Formula & Space group & Case & Theory & Remark & Result & expt. \\
\hline
rhombohedral Ca3LaRh4 & R-3m, #166 & - & MS2 & - & density 6.91 g/cm³; states at Fermi level 0.47 per eV per atom & - \\
orthorhombic YTa2O6 & Pmc21, #26 & (111)-oriented surface & r2SCAN meta-GGA & - & surface energy 1.15 J/m² & - \\
hexagonal HgCd2 & P63/mmc, #194 & (10-10)-oriented surface & r²SCAN+rVV10 & - & surface energy 0.62 J/m² & - \\
rhombohedral K3Nd4InTe8 & R-3m, #166 & - & HSE06 hybrid DFT & 4f levels left out & theoretical band gap 1.19 eV & - \\
CuS & F-43m & - & r2SCAN meta-GGA & - & width of the clear window above the lowest plasmon 0.09 eV; width of the hyperbolic range of photon energy 0.00 eV; chroma C* 66; lightness L* 90; redness a* -5; yellowness b* 66 & - \\
monoclinic Zn3NiO4 & Cm, #8 & - & r²SCAN+U & - & theoretical least direct gap 0.87 eV & - \\
orthorhombic CuCr2P2N5 & Cmc21, #36 & - & HSE06 hybrid DFT & - & theoretical band gap 1.80 eV & - \\
trigonal YHfONS & P3m1, #156 & (11-20)-oriented surface & r2SCAN meta-GGA & - & surface energy 1.37 J/m² & - \\
rhombohedral ordered Na0.5Li0.5Ag3NiPdO6 & R3, #146 & - & r²SCAN+U & - & shear modulus 38 GPa; Young's modulus 104 GPa & - \\
orthorhombic LiAg2SbSeS3 & Pmn21, #31 & - & r2SCAN meta-GGA & - & volume 24.3 Å³ per atom & - \\
cubic Mg8Cu8GaSn7 & F-43m, #216 & - & r2SCAN meta-GGA & - & formation energy -0.17 eV per atom & - \\
triclinic ordered LiSr0.5Ca0.5CuSiS4 & P1, #1 & - & r2SCAN meta-GGA & - & magnetic moment 0.00 μB per atom & - \\
hexagonal LiLuMo3O8 & P63mc, #186 & (0001)-oriented surface & r2SCAN meta-GGA & may be polar & surface energy 1.59 J/m² & - \\
rhombohedral BeW6O12 & R3, #146 & - & DFT (PBEsol) & - & theoretical least direct gap 2.00 eV & - \\
PtSnO4 & P21212 & (110) surface & r2SCAN meta-GGA & - & work function 6.90 eV & - \\
rhombohedral LaGa(BO3)2 & R-3, #148 & - & HSE06 hybrid DFT & - & theoretical band gap 6.75 eV & - \\
monoclinic TlLa2VMo2O12 & C2/c, #15 & - & r2SCAN meta-GGA & - & magnetic moment 0.00 μB per atom & - \\
monoclinic Pd7Ga2O10 & P2/m, #10 & gap: HSE06, wavelength: 193, period: 100, width: 30, height: 150 & Meep, on r²SCAN & - & wire grid's extinction ratio at 193 nm 33.2 dB; wire grid's transmittance at 193 nm 27 % & - \\
hexagonal InS & P63mc, #186 & - & r²SCAN+rVV10 with independent particles and HSE06's gap, at long wavelengths & - & long-wave birefringence by independent particles 0.156; long-wave refractive index by independent particles 2.57 & - \\
monoclinic NbTe2 & C2/m & - & r²SCAN+rVV10 & - & density 7.20 g/cm³; energy above competing phases -52 meV/atom; cohesive energy 4.44 eV/atom; states at Fermi level 0.37 per eV per atom & density = 7.62 g/cm³ \\
Na2PdH2 & I4/mmm & - & r²SCAN+rVV10 & - & bulk modulus 32 GPa & - \\
orthorhombic RaSrCu4O8 & Pmmm, #47 & - & r2SCAN meta-GGA & - & lattice thermal conductivity along a at 300 K by the Boltzmann equation in r2SCAN 21.46 W/(m K); lattice thermal conductivity along b at 300 K by the Boltzmann equation in r2SCAN 2.23 W/(m K); lattice thermal conductivity along c at 300 K by the Boltzmann equation in r2SCAN 2.88 W/(m K); free path beyond which half of the heat is carried at 300 K by the Boltzmann equation in r2SCAN 10.9 nm; mean lattice thermal conductivity with one isotope of each element at 300 K by the Boltzmann equation in r2SCAN 9.01 W/(m K); share of the heat-carrying phonons' scattering that is by four-phonon collisions at 300 K by the Boltzmann equation in r2SCAN 10.1 % & - \\
tetragonal TaOsSb3 & P-4c2, #116 & (113)-oriented surface & r2SCAN meta-GGA & may be polar & surface energy 0.67 J/m² & - \\
rhombohedral ZnAs2Br2 & R-3m, #166 & - & rev-vdW-DF2 & - & density 4.84 g/cm³; energy above competing phases 54 meV/atom & - \\
hexagonal Cs3Bi2V3O12 & P63, #173 & (10-10)-oriented surface & r2SCAN meta-GGA & - & surface energy 0.36 J/m² & - \\
tetragonal CaThV2O8 & I-4, #82 & - & r²SCAN+U & - & magnetic moment 0.00 μB per atom & - \\
cubic Ca3GeCl3 & Pm-3m, #221 & - & DFT (PBEsol) & - & formation energy -1.71 eV per atom & - \\
tetragonal CaIn5Pb2 & P4/mmm, #123 & (100)-oriented surface & r2SCAN meta-GGA & - & surface energy 0.48 J/m² & - \\
rhombohedral Gd7ScMo6O30 & R-3, #148 & - & r²SCAN+U & - & formation energy -2.88 eV per atom & - \\
tetragonal Nd14Bi6O15 & P-4m2, #115 & - & r2SCAN meta-GGA & - & contrast of the reflectance between polarisations at 633 nm 41 points; redness a* less yellowness b* 43 & - \\
monoclinic BaZnMoF7 & P21/c, #14 & - & Boltzmann equation in r²SCAN+U & without scattering by spins & ratio of the lattice thermal conductivity in r2SCAN+U at 300 K in the best direction to that in the worst 1.2; lattice thermal conductivity in r2SCAN+U at 300 K in the worst direction 1.31 W/(m K); mean lattice thermal conductivity at 300 K by the Boltzmann equation in r2SCAN+U 1.42 W/(m K) & - \\
rhombohedral Be10O7N2 & R3m, #160 & temperature: 300, grain: 20 & Boltzmann equation in r²SCAN & - & mean lattice thermal conductivity at 300 K by the Boltzmann equation in r2SCAN 118.61 W/(m K); lattice thermal conductivity in its worst direction at 300 K by the Boltzmann equation in r2SCAN 62.09 W/(m K); ratio of the best direction's lattice thermal conductivity to the worst's at 300 K by the Boltzmann equation in r2SCAN 2.37; mean width of the phonons, as a share of their frequency, at 300 K by the Boltzmann equation in r2SCAN 0.32 %; share of the lattice thermal conductivity that is tunnelling between modes at 300 K by the Boltzmann equation in r2SCAN 0.89 %; mean lattice thermal conductivity in r2SCAN at 300 K in grains of 20 nm 31.5 W/(m K) & - \\